Simulation summary

| compound | system | method | remark | molecular adsorption energy (negative if bound) [eV] |
|---|---|---|---|---|
| amorphous SiO2 with 4.1 OH per nm² | H2 adsorbed on a full inhibitor layer of methanesulfonic acid (bound by MeSO3H + OH* → CH3SO3* + H2O; 3.4 per nm²), 1.45 nm² cell | rev-vdW-DF2//r2SCAN+rVV10 | r2SCAN+rVV10 missed its lab check on layers' densities and losses; one patch of a glass that a learned potential made; the slab has a lower form | -0.11 |